amorphous Al₂O₃ surface at a coverage of 7.2 OH per nm², surface Al atom (bonded to 5 O; 1.9 Å below the adsorbate-free surface's top heavy atom) beside intact adsorbed CF2, coverage 0.90 × 10¹⁴ cm⁻² by PBEsol ΔSCF on r²SCAN+rVV10 geometries (remark: its lab check passed, but had no case like this; one small patch, and a learned potential made the glass; the surface is metastable, as it has a lower form; its calibration, in a metal, may not carry over; at best metastable, as a reacted form is lower; a bond of the surface opens) => core-level Al 2p3/2 binding energy (from the vacuum level of the adsorbate-free surface, calibrated to one measured line) 79.44 eV